single Rh atom adsorbed on Rh(111) with 15.9 preadsorbed Si atoms per nm², 1.01 nm² surface supercell by rev-vdW-DF2 (remark: this method missed its lab check on clean surfaces) → formation energy with respect to Rh(s) -0.37 eV, change in adsorption energy relative to the clean surface (positive = weaker binding) -1.91 eV
cyclo[C(C(C)(CH2))CHCHCCHCH] adsorbed on Ru(10-11) by r2SCAN+rVV10//rev-vdW-DF2 (remark: the same calculation in rev-vdW-DF2 missed its lab check) → formation energy with CH₄(g) and H₂(g) as reference states 8.34 eV
atomic O adsorbed on Mo(110) by rev-vdW-DF2 (remark: this method missed its lab check) → formation energy with H₂O(g) and H₂(g) as reference states -1.82 eV
amorphous indium gallium zinc oxide (In:Ga:Zn = 1:3:6 in atomic ratio) with interstitial oxygen, at a site where it rests at charge 0 as a peroxide ion, with O bonded to Ga at 1.95 Å, Zn at 2.00 Å, Zn at 2.23 Å, and O bonded to In at 2.31 Å, In at 2.36 Å, Fermi level at the conduction band minimum, against ½O2 by HSE06 hybrid DFT (remark: a learned potential made the glass; not checked against measurements, and a related check on crystals missed; one site in one model) → E_f (q = 0) 1.19 eV
interstitial O in amorphous InGaZnO4 of low density (4.75 g/cm³), at a site where it rests at charge 0 as a peroxide ion, with O bonded to Ga at 1.90 Å, In at 2.28 Å, and O bonded to Zn at 2.15 Å, In at 2.25 Å, In at 2.26 Å, Fermi level at the conduction band minimum, against ½O2 by DD-PBE0 (remark: a learned potential made the glass; not checked against measurements, and a related check on crystals missed; one site in one model) → E_f (q = 0) 0.84 eV
SiI adsorbed on the (131) surface of C54-phase TiSi₂ with mixed Si/Ti termination (lattice parameters a < b < c) by r2SCAN+rVV10//rev-vdW-DF2 (remark: the same calculation in rev-vdW-DF2 missed its lab check; the surface itself rearranges; some starts fell apart, so it may be short-lived) → ΔEf (vs. SiH₄(g), HI(g), H₂(g)) -1.81 eV
one added water molecule (whole or as two hydroxyls) in amorphous In-Ga oxide (In:Ga = 1:2), at a site beside a void where it rests at charge 0 as two hydroxyls, with O bonded to Ga at 1.92 Å, Ga at 2.12 Å, In at 2.48 Å, and O bonded to Ga at 1.98 Å, Ga at 1.98 Å, Fermi level at the conduction band minimum, against water vapour by r2SCAN meta-GGA (remark: a learned potential made the glass; not checked against measurements, and a related check on crystals missed; without dispersion; one site in one model) → E_f (q = 0) -1.31 eV
Mo(NH₃)Cl* on the Mo/N-terminated β-Mo₂N(001) surface by RPBE//rev-vdW-DF2 (remark: the same calculation in rev-vdW-DF2 missed its lab check) → E_f (vs. Mo(s), HCl(g), NH₃(g), H₂(g)) -0.62 eV
TaHCp2 adsorbed on N-terminated ε-TaN(10-11) by rev-vdW-DF2 (remark: this method missed its lab check; a pose with a barely broken bond is lower; some starts fell apart, so it may be short-lived) → formation energy E_f with respect to solid tantalum and gaseous CH₄ and H₂ 8.03 eV
AlCp adsorbed on Al/Sc-terminated Al3Sc(111) by rev-vdW-DF2 (remark: this method missed its lab check) → formation energy (against AlCp(g)) -1.71 eV, formation energy E_f with respect to solid aluminum and gaseous CH₄ and H₂ 5.01 eV
CH₃C(CH₂)(CH₃)N/TaSi₂(10-12) (Si-terminated) by rev-vdW-DF2 (remark: this method missed its lab check) → ΔEf (vs. CH₄(g), NH₃(g), H₂(g)) 1.55 eV
single N₂ molecule in an interstitial position in amorphous 5:1 In-Zn oxide, at a site beside a void where it rests at charge 0 as an N2 molecule, with N bonded to In at 2.63 Å, and N bonded to In at 2.62 Å, Fermi level at the conduction band minimum, against N2 gas by HSE06 hybrid DFT (remark: a learned potential made the glass; not checked against measurements; without dispersion; one site in one model) → E_f (q = 0) 1.89 eV
Ir(cod) adsorbed on Ir(211), cod: 1,5-cyclooctadiene by RPBE//rev-vdW-DF2 (remark: the same calculation in rev-vdW-DF2 missed its lab check) → formation energy E_f with respect to solid iridium and gaseous CH₄ and H₂ 8.00 eV